{"compound": "O(2×2)/Ru(0001) surface with hcp-site O at 1/4 ML coverage", "system": "surface Ru atom (bonded to 9 Ru, and to Cl of the adsorbate; 1.2 Å below the adsorbate-free surface's top heavy atom; one of 3 alike) beside intact adsorbed Si2Cl6, 0.99 nm⁻² coverage", "method": "RPBE ΔSCF on r²SCAN+rVV10 geometries", "remark": "its lab check passed, but had no case like this; at best metastable, as a reacted form is lower", "core-level Ru 3d5/2 binding energy (from the Fermi level, calibrated to one measured line) [eV]": 279.72, "core-level Ru 3d5/2 binding-energy shift (relative to the substrate's own line) [eV]": -0.27}